First-principles data

Compound; Symmetry; Case; Theory; Remark; Result
InGaSSe; R3m, No. 160; -; DFT-LDA; doubtful: it includes the strain energy of another functional's geometry; formation enthalpy -0.59 eV/atom
tistarite (Ti₂O₃); -; (0001) slab, 4.7 Å thick film; DFT-LDA; doubtful: it includes the strain energy of another functional's geometry; surface energy 1.51 J/m²
Pd2GeSi; P21/m; -; GGA-PBE; -; average DOS within approximately ±0.4 eV of the Fermi level 0.268 states/eV per atom
GeSiCSn; R3m, No. 160; (112̄0) slab, 3.8 Å thick film; GGA-PBE; -; surface energy 0.78 J/m²
ScPdSb; -; (110) film, about 9 Å thick (on the ordered crystal's own axes), with Ta for the outermost Sb; GGA-PBEsol; -; "mean nearest-neighbour (NN) spacing 2.629 angstrom; thickness excluding van der Waals radii 6.939 angstrom; substituent–host nearest-neighbor distance in the film 2.575 angstrom"
MoP; P6₃/mmc, No. 194; (112̄0) slab, 6.4 Å thick film; PET-MAD-S 1.6 (machine-learned potential); -; surface energy 2.22 J/m²
YScO₃; R3c, No. 161; (112̄0) slab, 8.3 Å thick film; DFT-LDA; doubtful: it includes the strain energy of another functional's geometry; surface energy 1.55 J/m²
Au3Cd2; C2/m; -; PET-OMat-S (machine-learned potential); -; formation enthalpy -0.16 eV/atom